Calculated properties

1. hafnium zirconate (Pc), point defect N_{O}, 2Hf+2Zr-coordinated O site (mean 2.19 Å), net spin polarization 1 μB in the +6 charge state and 0 μB in the +5 charge state: DFT (r2SCAN) (remark: it has rearranged away from the named sites; one charge is never the lowest (negative U); an unsure charge correction; one charge would lose its carrier to a band; a lower structure may be missing; the host also self-traps holes; such energies were too low in their lab check) vertical absorption energy for exciting a valence band electron to the defect at charge +6 0.44 eV
2. gallium mononitride, nearest-neighbor S_{N}–O_{N} pair, total magnetic moment 1 μB for q = +1 and 0 μB for q = 0: DD-r2SCAN (remark: one charge is never the lowest (negative U); the pair isn't bound at some charges; such values missed their lab check) vertical defect-to-conduction-band transition energy, initial charge 0 1.84 eV, vertical luminescence energy for valence-band hole capture, initial defect charge 0 1.85 eV
3. monoclinic zirconium(IV) oxide, point defect Nb_{Zr}, total magnetic moment 1 μB for q = 0 and 2 μB for q = -1: DFT (r2SCAN) (remark: such energies were too low in their lab check) vertical defect-to-conduction-band transition energy, initial charge -1 1.19 eV
4. β-gallium sesquioxide, nearest-neighbor V_{Ga}–Zr_{Ga} pair, Ga sites: CN = 4 to O, d_avg = 1.84 Å, and CN = 4 to O, d_avg = 1.84 Å, M = 1 μB (q = -1), 0 μB (q = -2), metastable at q = -1: DFT (r2SCAN) (remark: it has rearranged away from the named sites; one charge is never the lowest (negative U); the host also self-traps holes; such energies were too low in their lab check) vertical absorption energy for exciting a valence band electron to the defect at charge -1 1.82 eV
5. zinc-blende GaP (F-43m), As on Ga's site, net spin 0 μB at charge 0 and 1 μB at charge -1: DD-r2SCAN (remark: such values missed their lab check) vertical defect-to-conduction-band transition energy, initial charge -1 0.90 eV, vertical luminescence energy for valence-band hole capture, initial defect charge -1 1.46 eV
6. hexagonal lanthanum sesquioxide, point defect Cr_{La}, total magnetic moment 5 μB for q = -2 and 4 μB for q = -3: DFT (r2SCAN) (remark: one charge is never the lowest (negative U); the spin is unsure; it has rearranged away from the named sites; such energies were too low in their lab check) vertical defect-to-conduction-band transition energy, initial charge -3 1.14 eV
7. anatase titanium(IV) oxide (I41/amd), point defect Fe_{Ti}, total magnetic moment 4 μB for q = +2 and 3 μB for q = +1: hybrid DFT (HSE06) (remark: the same atoms are lower as another defect; the spin is unsure; the host also self-traps holes; such energies were too low in their lab check) vertical absorption energy for exciting a valence band electron to the defect at charge +2 1.95 eV
8. alpha-quartz silicon(IV) oxide, nearest-neighbor H_{i}–F_{O} pair, net magnetization 0 μB (q = +2), 1 μB (q = +1), metastable geometry for q = +1: DD-r2SCAN (remark: one charge is never the lowest (negative U); the pair isn't bound at some charges; such values missed their lab check) vertical defect-to-conduction-band transition energy, initial charge +1 7.26 eV, vertical luminescence energy for valence-band hole capture, initial defect charge +1 3.32 eV
9. aluminium nitride, point defect W_{Al}, total magnetic moment 4 μB for q = -1 and 5 μB for q = -2: DFT (r2SCAN) (remark: such energies were too low in their lab check) vertical defect-to-conduction-band transition energy, initial charge -2 1.31 eV, vertical luminescence energy for valence-band hole capture, initial defect charge -2 3.60 eV
10. 4H-SiC (P63mc), B on C's site next to interstitial H, on the quasi-cubic site of C, net spin 1 μB at charge -1 and 0 μB at charge -2: DD-r2SCAN (remark: one charge is never the lowest (negative U); the pair isn't bound at some charges; such values missed their lab check) vertical defect-to-conduction-band transition energy, initial charge -2 2.07 eV, vertical luminescence energy for valence-band hole capture, initial defect charge -2 1.43 eV
11. cubic yttrium sesquioxide, point defect Sn_{Y}, Y site surrounded by 6 O atoms averaging 2.28 Å away, m_tot(q = -1) = 0 μB, m_tot(q = -2) = 1 μB: DD-r2SCAN (remark: one charge is never the lowest (negative U); such values missed their lab check) vertical defect-to-conduction-band transition energy, initial charge -2 2.31 eV
12. α-aluminum(III) oxide (R-3c), point defect Al_{i}, total magnetic moment 0 μB for q = +3 and 1 μB for q = +2: DFT (r2SCAN) (remark: one charge is never the lowest (negative U); such energies were too low in their lab check) vertical defect-to-conduction-band transition energy, initial charge +2 4.14 eV, vertical luminescence energy for valence-band hole capture, initial defect charge +2 3.01 eV
13. gallium monoarsenide, nearest-neighbor V_{As}–Si_{As} pair, net magnetization 1 μB (q = -1), 0 μB (q = -2), metastable geometry for q = -1: hybrid DFT (HSE06) (remark: one charge is never the lowest (negative U); the pair isn't bound at some charges; such energies were too low in their lab check) vertical defect-to-conduction-band transition energy, initial charge -2 0.91 eV, vertical luminescence energy for valence-band hole capture, initial defect charge -2 0.44 eV
14. elemental silicon, nearest-neighbor Bi_{Si}–Bi_{Si} pair, total magnetic moment 1 μB for q = +1 and 0 μB for q = 0: DFT (r2SCAN) (remark: one charge is never the lowest (negative U); it has rearranged away from the named sites; the pair isn't bound at some charges; such energies were too low in their lab check) vertical defect-to-conduction-band transition energy, initial charge 0 0.49 eV, vertical luminescence energy for valence-band hole capture, initial defect charge 0 0.29 eV
15. tetragonal strontium titanium trioxide, point defect Pt_{Ti}, total magnetic moment 0 μB for q = 0 and 1 μB for q = -1: hybrid DFT (HSE06) (remark: depends on the cell's size; may include a distortion of the host itself; such energies were too low in their lab check) vertical defect-to-conduction-band transition energy, initial charge -1 1.51 eV, vertical luminescence energy for valence-band hole capture, initial defect charge -1 1.84 eV
16. monoclinic hafnium(IV) oxide, nearest-neighbor H_{i}–Mg_{Hf} pair, net magnetization 1 μB (q = -2), 0 μB (q = -3), metastable geometry for q = -2: HISS (remark: one charge is never the lowest (negative U); the pair isn't bound at some charges; such values missed their lab check) vertical defect-to-conduction-band transition energy, initial charge -3 4.76 eV
17. bixbyite In2O3 (Ia-3), Os on In's site, on the In site with 6 O neighbours at a mean 2.19 Å, net spin 2 μB at charge +3 and 3 μB at charge +2, in a metastable form at charge +2: DFT (r2SCAN) (remark: the host also self-traps holes; such energies were too low in their lab check) vertical absorption energy for exciting a valence band electron to the defect at charge +3 1.40 eV
18. beta-trisilicon tetranitride (P63/m), nearest-neighbor H_{i}–O_{N} pair, N site surrounded by 3 Si atoms averaging 1.73 Å away, m_tot(q = +2) = 0 μB, m_tot(q = +1) = 1 μB: HISS (remark: one charge is never the lowest (negative U); the pair isn't bound at some charges; such values missed their lab check) vertical defect-to-conduction-band transition energy, initial charge +1 4.24 eV, vertical luminescence energy for valence-band hole capture, initial defect charge +1 2.38 eV
19. indium gallium zinc oxide (P2/m), nearest-neighbor Zn_{Ga}–W_{In} pair, ordered cation arrangement, at the In site with 6 O nearest neighbours, mean distance 2.19 Å, net magnetization 0 μB in charge state +2 and 1 μB in charge state +1: HISS (remark: such values missed their lab check) vertical defect-to-conduction-band transition energy, initial charge +1 2.53 eV, vertical luminescence energy for valence-band hole capture, initial defect charge +1 1.51 eV